The etch step (*O)2SiF2 + Cl2(g) → (*O)SiClF2 + *OCl (Cl2 breaking the Si-O back bond; once the site has reacted with 1 HF) on amorphous SiO2 with a surface concentration of 1.4 free –OH sites/nm² (Si site, starting coordination 2 F (1.58, 1.58 Å) + 2 O (1.59, 1.60 Å), rupture of the 1.59 Å bond, lateral cell area 1.45 nm²) was studied in transition-state theory on HSE06-D3(BJ)//r²SCAN+rVV10 (remark: r2SCAN+rVV10 missed its lab check on barriers; a lower path may exist; one patch of a glass that a learned potential made; one site of one small amorphous model; the surface is metastable, as it has a lower form), where its log10 of the forward rate per vacant site (s⁻¹) from the gas at a reactant partial pressure of 1 Torr and 25 °C equals -47.5, its log10 of the forward rate per vacant site (s⁻¹) from the gas at a reactant partial pressure of 1 Torr and 250 °C equals -26.2, its log10 of the forward rate per vacant site (s⁻¹) from the gas at a reactant partial pressure of 1 Torr and 600 °C equals -14.8, its log₁₀[k(25 °C)/s⁻¹] for reaction from the adsorbed complex equals -43.9, its log₁₀[k(250 °C)/s⁻¹] for reaction from the adsorbed complex equals -20.1 and its log₁₀[k(600 °C)/s⁻¹] for reaction from the adsorbed complex equals -7.4. Within transition-state theory on ωB97M-V//r²SCAN+rVV10, the reaction Si2H6(g) + H* → SiH3* + SiH4(g) (exchange with a surface group; the molecule's Si atom gives one of its own H atoms to the leaving group, and takes the surface's) at a surface Si atom on H-covered Si(001)-2×1 (2.36 nm² cell) (remark: not checked against measurements) is found to have a log10 of the rate in s⁻¹ per unoccupied site for gas-phase reactant at 1 Torr crossing the barrier at 400 °C of -8.7, a log10 of the rate in s⁻¹ per unoccupied site for gas-phase reactant at 1 Torr crossing the barrier at 600 °C of -6.1, a log10 of the rate in s⁻¹ per unoccupied site for gas-phase reactant at 1 Torr crossing the barrier at 800 °C of -4.4, a log10 of the rate in s⁻¹ per unoccupied site for gas-phase reactant at 1 Torr crossing the barrier at 1000 °C of -3.2, a lg(k/s⁻¹), adsorbed state → TS, at 400 °C of -1.5 and a lg(k/s⁻¹), adsorbed state → TS, at 600 °C of 1.8. Within transition-state theory on ωB97M-V//r²SCAN+rVV10, the reaction SiH3CH3(g) → SiH3* + CH3* (dissociative adsorption; SiH3 goes to the Ge atom and CH3 to the Si atom) at the two atoms of one dimer (bare Si and bare Ge) on otherwise H-terminated Si(001)-(2×1) (surface cell area 2.36 nm²) (remark: r2SCAN+rVV10 missed its lab check on barriers) is found to have a log10 of the rate in s⁻¹ per unoccupied site for gas-phase reactant at 1 Torr crossing the barrier at 400 °C of -5.2, a log10 of the rate in s⁻¹ per unoccupied site for gas-phase reactant at 1 Torr crossing the barrier at 600 °C of -3.6, a log10 of the rate in s⁻¹ per unoccupied site for gas-phase reactant at 1 Torr crossing the barrier at 800 °C of -2.6, a log10 of the rate in s⁻¹ per unoccupied site for gas-phase reactant at 1 Torr crossing the barrier at 1000 °C of -1.8, a lg(k/s⁻¹), adsorbed state → TS, at 400 °C of 1.2 and a lg(k/s⁻¹), adsorbed state → TS, at 600 °C of 3.7. Within transition-state theory on HSE06-D3(BJ)//r²SCAN+rVV10, the etch step (*Ge)2(*GeH)GeH + HF(g) → (*Ge)2(*GeH)GeF + H2(g) (HF replacing H) on germanium (100) surface in the 2×1 reconstruction with one hydrogen atom at each end of every dimer (1.28 nm² supercell) (remark: r2SCAN+rVV10 missed its lab check on barriers) is found to have a log10 of the forward rate per vacant site (s⁻¹) from the gas at a reactant partial pressure of 1 Torr and 25 °C of -18.9, a log10 of the forward rate per vacant site (s⁻¹) from the gas at a reactant partial pressure of 1 Torr and 250 °C of -9.1, a log10 of the forward rate per vacant site (s⁻¹) from the gas at a reactant partial pressure of 1 Torr and 600 °C of -3.8, a log₁₀[k(25 °C)/s⁻¹] for reaction from the adsorbed complex of -12.8 and a log₁₀[k(250 °C)/s⁻¹] for reaction from the adsorbed complex of -1.9.